When the decomposition of surface-bound CHCHCHCHCHO to surface-bound CHCCHCHCHO and hydrogen adatom on Mo(110) is calculated with harmonic transition-state theory on rev-vdW-DF2 (remark: this method missed its lab check on barriers), the log10 of the forward rate coefficient in s⁻¹ at 200 °C is 10.9, the log10 of the forward rate coefficient in s⁻¹ at 300 °C is 11.4, the log10 of the forward rate coefficient in s⁻¹ at 400 °C is 11.8 and the log10 of the reverse rate constant in s⁻¹ at 300 °C, per site at unit coverages is 4.1. When the reaction Rh(EtCp)(chd)* → Rh(chd)* + (EtCp)* on Rh(111) (chd: 1,3-cyclohexadiene) is calculated with harmonic transition-state theory on r²SCAN+rVV10//rev-vdW-DF2 (remark: the same calculation in rev-vdW-DF2 missed its lab check on barriers; the path may rise further; only an estimate, as no saddle converged; the slab's lower magnetic state isn't used), the log10 of the forward rate coefficient in s⁻¹ at 200 °C is 9.2, the log10 of the forward rate coefficient in s⁻¹ at 300 °C is 9.8, the log10 of the forward rate coefficient in s⁻¹ at 400 °C is 10.2, the log10 of the reverse rate constant in s⁻¹ at 300 °C, per site at unit coverages is -9.6 and the reactive sticking coefficient at 300 °C (log10) is 0.0. We ran harmonic transition-state theory on optB88-vdW//rev-vdW-DF2 on the reaction Ru(C2H5)Cp(CO)2* → Ru(C2H4)Cp(CO)2* + H* on Ru(0001) precovered with 10.1 O per nm² (1.59 nm² surface supercell) (remark: the same calculation in rev-vdW-DF2 missed its lab check on clean surfaces' barriers; may be too fast, as any rise to the separated fragments isn't counted) and found that its log10 of the forward rate coefficient in s⁻¹ at 200 °C is 8.8, its log10 of the forward rate coefficient in s⁻¹ at 300 °C is 9.8 and its log10 of the forward rate coefficient in s⁻¹ at 400 °C is 10.5.